Simulation summary

Hf2ZrS6 (P-3m1) was studied in r2SCAN+D3(BJ), where its ΔHf equals -1.89 eV/atom.

FeB-type HfSi (Pnma) was studied in DFT (r2SCAN) (remark: doubtful: it includes the strain energy of another functional's geometry), where its ΔHf equals -0.85 eV/atom. Experiment gives it a formation enthalpy of -34 kcal/mol (298 K, listed as formation energy).

Ba₂TiSi₂O₈ (#100) was studied in DFT-PBE, where its ΔHf equals -3.03 eV/atom.

Mo3Co (Cmmm) was studied in SevenNet-l3i5 (machine-learned potential), where its ΔHf equals 0.05 eV/atom.